DFT results

vapor-phase ligand metathesis of WO₂Cl₂ with Al(CH₃)₃ giving WO₂(CH₃)Cl and Al(CH₃)₂Cl
functional: r2SCAN-D4//ωB97X-D3(BJ)
remark: not checked against measurements
reaction enthalpy at 298 K: -51.2 kJ/mol

gas-phase reaction AlH2(CH3CH(CH3)O) → AlH2(CH3) + CH3CHO
functional: rev-vdW-DF2//PBE0-D3(BJ)
remark: not checked against measurements
reaction enthalpy at 298 K: 169.3 kJ/mol

the gas-phase reaction MoF6 + H2 → MoHF5 + HF
functional: PBE0-D3(BJ)
remark: not checked against measurements
reaction enthalpy at 298 K: 102.9 kJ/mol
reaction entropy at 298 K and 1 bar: 45 J/(mol K)

the gas-phase silylation CuCl + SiH2Cl2 → Cu(SiHCl2) + HCl
functional: CCSD(T)//ωB97X-D3(BJ)
remark: not checked against measurements
reaction enthalpy at 298 K: 60.9 kJ/mol